* gas-phase reaction SiBrCl3 → SiCl3 + Br: RPBE//PBE0-D3(BJ) reaction enthalpy Δ_rH at T = 298 K 332.4 kJ mol⁻¹